Q: What does r2SCAN with semicore states give for a Ga atom (bonded to 5 O at 1.88 to 2.00 Å) (the higher in coupling of 2 such) in amorphous In-Ga-O with In:Ga = 1:5 (defect-free, melt-quenched sample 5) (remark: such values missed their lab check; a learned potential made the glass)?
A: The quadrupole interaction constant C_Q of the ⁷¹Ga nucleus is 26.5 MHz.